- 52.5B2O3·11.5P2O5·21.3MgO·14.8SiO2 glass: r²SCAN (remark: a learned potential made the glass) low-frequency dielectric constant 4.25
- 71.7HfO2·15.6Al2O3·12.7ZrO2 glass: r²SCAN (remark: a learned potential made the glass) low-frequency dielectric constant 18.4
- amorphous Hf42Zr30La28 oxide: r²SCAN (remark: a learned potential made the glass) low-frequency dielectric constant 21.5
- 77.2SiO2·17B2O3·5.8CaO glass: r²SCAN (remark: a learned potential made the glass) low-frequency dielectric constant 3.87
- 65SnO2·35ZnO glass: r²SCAN (remark: a learned potential made the glass) low-frequency dielectric constant 14.4
- amorphous Ta51Si35Hf14 oxide: r²SCAN (remark: a learned potential made the glass) low-frequency dielectric constant 10.9
- 53.3HfO2·18.3Nb2O5·28.4ZrO2 glass: r²SCAN (remark: a learned potential made the glass) low-frequency dielectric constant 23.1
- 31In2O3·20.6Ga2O3·41.3SnO2·7.1Al2O3 glass: r²SCAN (remark: a learned potential made the glass) low-frequency dielectric constant 14.1
- 75SiO2·18.8P2O5·6.3Al2O3 glass: r²SCAN (remark: a learned potential made the glass) low-frequency dielectric constant 4.08
- amorphous Zr52Ba48 oxide: r²SCAN (remark: a learned potential made the glass) low-frequency dielectric constant 17.1
- 73.9SiO2·17.4CaO·8.7P2O5 glass: r²SCAN (remark: a learned potential made the glass) low-frequency dielectric constant 4.77
- Al0.5Si0.45Zr0.05O1.006N0.496 glass: r²SCAN (remark: a learned potential made the glass) low-frequency dielectric constant 7.86